Simulation summary

formula; system; method; remark; result
amorphous organosilicate dielectric (SiCOH) averaging 0.67 methyl groups per silicon atom (simulated as Si27C18O45H54); one CO molecule, at the migration bottleneck of one glass model, centred 1.38 Å from the nearest atom before gas insertion, tightest contact 2.39 Å from guest O to host H; r²SCAN+rVV10; "not checked against measurements; the glass is a bond-switching model; one of the path's saddles is unconfirmed, so the barrier may be too low"; "barrier to permeation (highest point of the easiest path through the glass, relative to the free gas) 0.20 eV; barrier to diffusion (highest point of the easiest path through the glass, relative to the lowest site) 0.48 eV; zero-point correction to the barrier to permeation 0.03 eV"
a-SiCN:H with 21 at.% H (modeled as Si46N32C26H28); one Ne atom, one cell's bottleneck, 9 Si/4 C/5 N ring, center 1.45 Å from nearest pristine-glass atom, min. contact 1.82 Å (Ne–H); r²SCAN on r²SCAN+rVV10 geometries; "not checked against measurements; the glass is a bond-switching model"; "barrier to permeation (highest point of the easiest path through the glass, relative to the free gas) 1.09 eV; barrier to diffusion (highest point of the easiest path through the glass, relative to the lowest site) 1.10 eV"
amorphous Ta2O5; one He atom, at one cell's bottleneck, in a ring of 5 Ta and 5 O atoms, centred 1.88 Å from the nearest atom of the undisturbed glass, closest contact He to O 2.15 Å; r²SCAN+rVV10; "not checked against measurements; a learned potential made the glass"; "barrier to permeation (highest point of the easiest path through the glass, relative to the free gas) 0.74 eV; barrier to diffusion (highest point of the easiest path through the glass, relative to the lowest site) 0.74 eV; zero-point correction to the barrier to permeation 0.06 eV"
amorphous SiO2; one triplet O2 molecule, at one cell's bottleneck, in a ring of 8 Si and 8 O atoms, centred 2.06 Å from the nearest atom of the undisturbed glass, closest contact O to O 2.56 Å; rev-vdW-DF2 on r²SCAN+rVV10 geometries; "not checked against measurements; a learned potential made the glass; the search can miss sites where the gas takes an electron or reacts"; "barrier to permeation (highest point of the easiest path through the glass, relative to the free gas) 0.80 eV; barrier to diffusion (highest point of the easiest path through the glass, relative to the lowest site) 1.07 eV"